{"formula": "a-Si3N4 with an areal density of 4.3 per nm² for NH2 and 4.3 per nm² for NH", "case": "tricarbonyl(trimethylenemethane)ruthenium adsorbed on a full inhibitor layer of benzenethiol (bound by PhSH + NH2* → C6H5S* + NH3; 3.4 per nm²), less one molecule per cell,, 1.16 nm² cell", "xc": "r2SCAN+rVV10", "remark": "one patch of a glass that a learned potential made; the slab has a lower form", "nearest-neighbor distance from the molecule's C to surface H [Å]": 2.43, "precursor Ru height above the top non-hydrogen atom of the undisturbed layer [Å]": 2.2, "net charge of the adsorbed molecule by Bader charge analysis [e]": 0.00}